r2SCAN gives an O atom (bonded to 1 In and 2 Ga; 3.02 Å from the defect) (the lower in coupling of 2 such) at interstitial H (charge +1; as a hydroxyl; nearest metals Ga at 2.5 Å, Ga at 2.6 Å, In at 2.6 Å, Ga at 2.9 Å and Zn at 3.1 Å) in amorphous InGaZnO4 (remark: such values missed their lab check; a learned potential made the glass; the sign means little, as η is near 1) a ¹⁷O C_Q of -4.43 MHz and a quadrupolar asymmetry of 0.97.